DFT results

## amorphous multicomponent oxide with In, Ga and Zn cations in a mole ratio of 5:1:6, 90 O atoms, quenched sample no. 2, free of defects
r2SCAN with semicore states results
remark: such values missed their lab check; a learned potential made the glass
average absolute nuclear quadrupole coupling constant C_Q of ¹⁷O across all sites: 2.65 MHz
mean oxygen-17 quadrupolar coupling magnitude C_Q for the 21 atoms with 3 metal nearest neighbours: 3.71 MHz
mean oxygen-17 quadrupolar coupling magnitude C_Q for the 69 atoms with 4 metal nearest neighbours: 2.32 MHz

## bare Cu(111) surface relative to amorphous SiO$_{2}$ with 4.1 OH nm⁻², initial uptake of TaCl5 after the inhibitor aniline (100 Pa; a layer with a one-molecule gap in each cell wherever it stays), precursor pressure of 10 Pa
transition-state theory on r2SCAN+rVV10 (no better than guessing on published processes) results
remark: this method missed its lab check on sticking probabilities; first steps on ideal surfaces, not a film's selectivity; one patch of a glass that a learned potential made; the limits are for a further step that takes 1 s or no time; the slab has a lower form; this approach missed its lab check on selectivity
lower bound on the base-10 logarithm of the uptake rate on Cu(111) relative to SiO$_{2}$ at 250 °C: -29.5
lower bound on the base-10 logarithm of the uptake rate on Cu(111) relative to SiO$_{2}$ at 400 °C: -2.0
lower bound on the base-10 logarithm of the uptake rate on Cu(111) relative to SiO$_{2}$ at 550 °C: -4.4
log10(uptake rate on Cu(111) / uptake rate on SiO$_{2}$) at 250 °C, upper limit: -17.7
log10(uptake rate on Cu(111) / uptake rate on SiO$_{2}$) at 400 °C, upper limit: 0.2
log10(uptake rate on Cu(111) / uptake rate on SiO$_{2}$) at 550 °C, upper limit: 0.4

## Ru(cyclo[C(CH2CH3)CCHCHCH])(dmpd) adsorbed on Ru(10-15), dmpd: 2,4-dimethylpentadienyl
rev-vdW-DF2 results
shortest bond from adsorbate Ru to surface Ru: 2.57 angstrom
shortest C–Ru bond length between adsorbate and surface: 2.14 angstrom
shortest H–Ru bond length between adsorbate and surface: 2.00 angstrom
longest carbon-carbon bond length in the adsorbate: 1.53 angstrom
length of the longest Ru-C bond within the adsorbed species: 2.24 angstrom
C–H bond length in the adsorbate: 1.14 angstrom

## dissociation step *CCC → *C2 + *C on the Si-terminated (110) facet of Mo$_{5}$Si$_{3}$
harmonic transition-state theory on rev-vdW-DF2 results
remark: this method missed its lab check on barriers; the saddle has no imaginary mode on a rigid slab
log10 k$_{f}$(200 °C) in s⁻¹: -5.5
log10 k$_{f}$(300 °C) in s⁻¹: -2.3
log10 k$_{f}$(400 °C) in s⁻¹: 0.0
lg(k$_{rev}$/s⁻¹) at 300 °C, site-normalised, unit coverages: 8.5